Computed values

At the derived from HSE06, and from the study of self-trapping (r2SCAN, with the carrier's self-interaction removed), with any spin-orbit correction level, K3SiS3 (C2/m) shows a calculated bandgap with any SOC correction, minus the depth of the hole polaron level of 2.40 eV.